First-principles data

1. HCOOH* → HCOO* + H* on EtCp-precovered Ru(0001) (1.9 EtCp/nm²), 1.59 nm² cell: RPBE//rev-vdW-DF2 (remark: not checked against measurements) reaction energy for separately adsorbed reactants and products -0.98 eV
2. the gas-phase dissociative electron attachment e⁻ + SiMe3(OiPr) → SiMe2(OiPr) + CH3⁻: B2GP-PLYP-D3(BJ)//ωB97X-D3(BJ) (remark: not checked against measurements) thermochemical threshold at 0 K 3.93 eV
3. antiparallel bilayer of WSi2N4 on MoSi2N4 with its upper layer shifted 1/6 of the cell's long diagonal from AbBcBbA AcCbCcA stacking, sites lettered from the bottom, anions in capitals, strained to a common lattice, AbBcBbA BaAcAaB is at 1/3: r2SCAN+rVV10 (remark: not checked against measurements) energy relative to AbBcBbA BaAcAaB stacking 52.40 meV per unit cell, interlayer distance between facing atomic planes 3.225 Å, change in electrostatic potential from the bottom vacuum to the top vacuum 1.3 mV
4. diamond cubic elemental silicon (Fd-3m), B_i center, net spin 1 μB at charge 0 and 0 μB at charge -1: DD-r2SCAN (remark: one charge is never the lowest (negative U); from an extrapolated curve; such barriers missed their lab check, and real ones can be far lower) Eb,p (classical, CC diagram, q = -1 before capture) 0.37 eV
5. Ge (germanium) (Fd-3m), ordered Si-for-Ge substitution (1 per 2 Ge sites), neutral GeSi cell of symmetry F-43m, in shear on (111) along [11-2], other stresses relaxed: r2SCAN strain energy at 21% shear strain 127.0 meV atom⁻¹, strain energy at 24.5% shear strain 163.0 meV atom⁻¹, strain energy at 28% shear strain 200.0 meV atom⁻¹, strain energy at 31.5% shear strain 238.6 meV atom⁻¹, strain energy at 35% shear strain 277.8 meV atom⁻¹, strain energy at 38.5% shear strain 314.5 meV atom⁻¹
6. bixbyite In2O3 (Ia-3), interstitial N, charge 0, spin 1/2, about C1 symmetry, nucleus: In with 6 O at 2.12 to 2.34 Å and 1 N at 2.13 Å, 2.13 Å from the atom with the most spin: PBEsol on HSE06 geometries NQCC of ¹¹⁵In -212 MHz, net spin within the atom's Voronoi cell -0.002 electrons
7. SiO2(101) surface (α-cristobalite) bearing 4.9 OH/nm² as single silanols, reaction O-GaMe2* + O3 → O-GaMe(CH2-OOOH)* (oxidant's insertion; following O-H* + GaMe3 → O-GaMe2* + CH4; the grafted Ga is bonded to one O and one OH of the surface), 1.63 nm² cell: r2SCAN+rVV10 (remark: an electron probably moves on adsorption; the surface has already gained unpaired spins) ZPE shift of the forward reaction barrier, from the adsorbed state -0.16 eV, ZPE(adsorbed state before reaction) − ZPE(separated reactants) 0.03 eV
8. bare TiN(100), reaction Mo(C6H6)2 → C12H11Mo* + H* (by C-H scission, on the surface's metal atoms) at a full inhibitor layer of acetic acid (bound by AcOH → C2H3O2* + ½ H2; 5.6 per nm²), 1.78 nm² cell, gas at 10 Pa: transition-state theory on rev-vdW-DF2//r2SCAN+rVV10 (remark: not checked against measurements; from a constrained structure, not a true saddle; with estimated vibrations) log10 of the first-order rate constant for reaction of the adsorbed species, in s⁻¹, at 250 °C -31.7